[HSE06+D3(BJ)] molybdenum vacancy near the interface of amorphous SiO2 on monolayer MoS2, 3.1 Å into the 2D MoS2 monolayer from interface 1, 6 S nearest neighbours (remark: one site in one model; the carrier is trapped on other atoms nearby; a broken-symmetry spin state; this method missed its lab check): isotropic HFCC (95Mo) of the atom with the largest spin population, charge state -1 = 56.4 MHz